Crystal & Symmetry & System & Theory & Remark & DOS within ~0.4 eV of E$_F$ [states/eV per atom] \\
\hline
Ba$_8$Sb$_5$Te & I$\bar{4}$, tetragonal & V$_\text{Sb}^{0}$ center (site 2 of 2), 28-atom cell & optB88-vdW & doubtful: the average over energy may be far from the value at the Fermi level itself, and can even change the other way & 0.119 \\